Simulation summary

r2SCAN+rVV10 gives a C atom (bonded to H and 2 C; one of 5 alike) of intact adsorbed SiPh(OMe)3 on dehydrated amorphous SiO₂ with strained, exposed Si sites and 1.4 free OH/nm² (surface coverage 0.69 nm⁻²) (remark: one small patch, and a learned potential made the glass; the surface is metastable, as it has a lower form; at best metastable, as a reacted form is lower) an internuclear distance of the carbon-hydrogen bond of 1.08 Å, a d_C-C of 1.39 Å and a height relative to the topmost heavy atom of the surface before adsorption of 3.4 Å.